First-principles data

According to BEEF-vdW, vanadium substituting for Ti in barium zirconium titanium oxide (Ba2ZrTiO6) [Fm-3m] (sublattice concentration 1/4) has a net spin moment of the cell of 0.998 μB and a largest spin moment on one atom of 0.885 μB.

At the MS2 level, a neutral Na-on-Si antisite in NaLiSiH6 [P312] (72-atom cell) (remark: doubtful: the moment doesn't fit the electron count, so bands are partly filled on this k-mesh) shows a net spin moment of the cell of 0.523 μB and a largest spin moment on one atom of 0.026 μB.